DFT results

According to RPBE, W at the Σ11 (113)[1-10] symmetric tilt grain boundary in bcc Mo (one solute atom per 0.99 nm²) (remark: the same calculation in r2SCAN missed its lab check) has a segregation energy from a substitutional site in bulk Mo (negative if bound) (most stable site) of 0.01 eV.